Calculated properties

Compound	Symmetry	System	Functional	Remark	Result
a Si vacancy with added 3 H near the interface of HfO2/SiO2 on Si0.75Ge0.25(001) strained to Si	-	3.1 Å into the Si0.75Ge0.25 from interface 1, the upper (001) face of Si0.75Ge0.25 against SiO2	HSE06	one site in one model; a nearby site is lower; a lower state of another sort isn't counted; not checked against measurements	binding energy (positive if bound) relative to 3 free H atoms (charge -1 before and after) 8.99 eV
initially bare diamond(100), with symmetric dimers (2×1), after adsorbing 4.0 HF per nm²	-	1.01 nm² cell	r2SCAN+rVV10	r2SCAN+rVV10's magnetism here may be an artefact	mean Bader charge (added H bonded to 1 C) 0.06 e; mean H-C bond length (added H bonded to 1 C) 1.090 Å
breakdown of Mo(CH2CHCH2)4* into Mo(CH2CHCH2)3* and CH2CHCH2* on an Mo(110) surface carrying a preadsorbed H layer of 11.4 atoms per nm²	-	1.75 nm² cell	harmonic transition-state theory on rev-vdW-DF2	this method missed its lab check on clean surfaces' barriers; may be too fast, as any rise to the separated fragments isn't counted	log10 of the forward rate constant in s⁻¹ (200 °C) 1.2; log10 of the forward rate constant in s⁻¹ (300 °C) 3.3; log10 of the forward rate constant in s⁻¹ (400 °C) 4.8
two WSSe layers stacked halfway between AbA BcB and AbA CaC, the top one S-W-Se and the bottom one Se-W-S from below	-	at -4% biaxial strain, sites lettered from the bottom, anions in capitals	rev-vdW-DF2	not checked against measurements; sensitive to the choice of valence shells	energy relative to AbA BcB stacking 14.36 meV per unit cell; interlayer spacing between the facing atomic planes 3.173 Å
amorphous LaAlO3	-	reaction Al-O + CH3OH → Al-OCH3 + H-O of one molecule with one Al-O bond, at one 1.75 Å bond picked as typical, with the attacked Al bonded to 4 O, and the leaving O to 2 Al and 2 La at angles of 85°, 121° and 126° to the bond	r2SCAN+rVV10	a learned potential made the glass; the attacked bond doesn't fully break	calculated gap of the cell at Γ (in the product) 4.08 eV
Sc diffusing along the (10-11)[1-210] STGB of hcp Ru	-	-	r²SCAN	this method missed its lab check	segregation energy from its most stable site in bulk Ru (negative if bound) -0.47 eV
InGaZnO4	P2/m	Sn on Ga's site next to interstitial F, with its cations ordered, net spin 1 μB at charge +1 and 0 μB at charge 0	HSE06 + one-dimensional multiphonon theory	one vibration describes it poorly; from an extrapolated curve; other routes probably dominate; such values missed their lab check badly, and real capture can be far faster	direct multiphonon capture cross-section at 300 K (hole capture at charge 0) 9.5e-19 cm²; direct multiphonon capture cross-section at 150 K (hole capture at charge 0) 1.2e-19 cm²; direct multiphonon capture cross-section at 450 K (hole capture at charge 0) 2.3e-18 cm²; direct multiphonon capture coefficient at 300 K (hole capture at charge 0) 7.7e-12 cm³/s; activation energy of the capture cross-section near 300 K (hole capture at charge 0) 0.07 eV
orthorhombic (Pca2_1) Hf0.5Zr0.5O2(001) ferroelectric capacitor with Ta-terminated TaN(111) electrodes at zero bias	-	8 cation planes thick, ordered alloy, rock-salt TaN strained to fit the film, abrupt single-domain model, polarization counted from cubic fluorite, with 1/2 O removed for each outermost cation at its top interface	spin-polarized r2SCAN+rVV10 on geometries relaxed without spin	not checked against measurements; an electrode reconstructed	energy difference between the polarities (polarized up minus down) 0.14 J/m²
Hf	P63/mmc	Si migration by the vacancy mechanism, on Hf's site, paired with a vacancy of Hf	RPBE on r2SCAN geometries	not checked against measurements	migration barrier (within the (001) plane) 0.93 eV; upper bound on the migration barrier (in all three dimensions) 1.05 eV; top of the highest hop in which the guest moves (above the lowest guest-vacancy pair) 0.93 eV; solute-vacancy binding energy (positive if they attract) 0.11 eV
amorphous In-Ga-Zn oxide (In:Ga:Zn = 1:3:6)	-	O atom (neighbours Ga at 1.81 Å (which has 3 O), Ga at 1.88 Å (4 O), Zn at 1.98 Å (4 O); 2.61 Å from the defect) at an O vacancy holding two H (charge 0; as two H on metals; the missing O was bonded to 2 Ga and 1 Zn; nearest metals Ga at 1.8 Å, Ga at 1.9 Å, Zn at 2.5 Å, Ga at 2.6 Å and Zn at 3.2 Å)	LAK on r2SCAN geometries	such values missed their lab check; a learned potential made the glass	quadrupole coupling C_Q of ¹⁷O 4.67 MHz; field-gradient asymmetry η 0.31
hydrogen-terminated silicon (110) with one Si-H bond per top-layer atom	-	etch step (*Si)(*SiH)2SiH + H2O2(g) → (*SiH)2SiH(OH) + *Si(OH) (H2O2 breaking the Si-Si back bond), 1.25 nm² cell	r2SCAN+rVV10	its k-points omit Γ, so the gap may be too wide	calculated gap of the thin slab with its surface states (before the step) 2.07 eV; calculated gap of the thin slab with its surface states (after the step, with any gaseous product gone) 2.10 eV
MeOH adsorbed on 4H-SiC(000-1), with one H on each top C atom	-	coverage 1.02 per nm², intact	ωB97M-V//r2SCAN+rVV10	not checked against measurements	adsorption energy (negative if bound) -0.26 eV